Calculated properties

Y7TiN8 [Fmm2] (close pair) was studied in PBEsol (remark: doubtful), where its defect–defect interaction energy (negative if attractive) equals 0.092 eV.
B2Si13Sn15 [P1] (pair in the far arrangement) was studied in PET-MAD-S 1.6 (machine-learned potential), where its defect–defect interaction energy (negative if attractive) equals -0.212 eV.
Mg4Ge4SN7 [P1] (mid pair) was studied in PET-OMAD-S (machine-learned potential), where its defect–defect interaction energy (negative if attractive) equals 0.690 eV.
A free-standing 2D crystal of BC8 (mid pair) was studied in Tersoff (force field), where its defect–defect interaction energy (negative if attractive) equals -0.017 eV.
Within PET-OMat-S (machine-learned potential), ZnAg5Sb2 [Cm] (close pair) is found to have a defect–defect interaction energy (negative if attractive) of -0.037 eV.
GaGe8Si3 [P1] (middle pair) was studied in optB86b-vdW (remark: doubtful: it includes the strain energy of another functional's geometry), where its defect–defect interaction energy (negative if attractive) equals 0.024 eV.
Within r2SCAN, In2Si25C27 [R3m] (pair in the far arrangement) (remark: doubtful) is found to have a defect–defect interaction energy (negative if attractive) of -0.356 eV.
InGe14Si3 [P31m] (middle pair) was studied in r2SCAN (remark: doubtful: the cell, or its vacuum, may be too small for this result), where its defect–defect interaction energy (negative if attractive) equals -0.070 eV.
MgCdZn4O5Cl [P1] (close dopant pair) was studied in PET-MAD-S 1.6 (machine-learned potential), where its defect–defect interaction energy (negative if attractive) equals 1.250 eV.
Within PBE, Ge3Si3SeN7 [R3] (close dopant pair) (remark: doubtful: it includes the strain energy of another functional's geometry) is found to have a defect–defect interaction energy (negative if attractive) of -2.688 eV.
Zr2Mo2S7Br [P3m1] (middle pair) was studied in vdW-DF-C09 (remark: doubtful: it includes the strain energy of another functional's geometry), where its defect–defect interaction energy (negative if attractive) equals 1.199 eV.
Within PET-OMAD-S+D3(BJ) (machine-learned potential), Al7SnTe2Se2S4 [Cm] (mid pair) is found to have a defect–defect interaction energy (negative if attractive) of 0.122 eV.
Si9C8N [Cm] (close dopant pair) was studied in optB88-vdW (remark: doubtful: it includes the strain energy of another functional's geometry), where its defect–defect interaction energy (negative if attractive) equals 0.130 eV.
Ca6Cu3Al19Sn2 [P1] (close dopant pair) was studied in AM05 (remark: doubtful: it includes the strain energy of another functional's geometry), where its defect–defect interaction energy (negative if attractive) equals 0.416 eV.
Within PBE, Hf12As2S19Se3 [R3] (mid pair) (remark: doubtful: it includes the strain energy of another functional's geometry) is found to have a defect–defect interaction energy (negative if attractive) of -0.225 eV.
Within LDA, In8O11N [P1] (middle pair) (remark: doubtful: the cells may differ in a second way, such as a distortion that only some of them made, so their differences needn't come from the stated change) is found to have a defect–defect interaction energy (negative if attractive) of 0.104 eV.